CuH6O6Sr2 [P21/c, monoclinic] / r²SCAN+U / ⟨V_Bader⟩(Sr) 16.2 Å^3 / ⟨V_Bader⟩(Cu) 10.0 Å^3 / ⟨V_Bader⟩(O) 14.7 Å^3 / ⟨V_Bader⟩(H) 1.9 Å^3
Ga2Ge2O7 [C2/m, monoclinic] / r²SCAN shifted to the HSE06 gap / direct absorption onset at α = 1 μm⁻¹ 4.79 eV / computed absorption onset relative to the band gap 0.33 eV / direct absorption onset at α = 10 μm⁻¹ 5.83 eV / linear absorption coefficient (direct transitions, 589 nm) 0.00 per μm / ideal solar cell efficiency for a 0.5 μm thick absorber with direct absorption only 0.0 %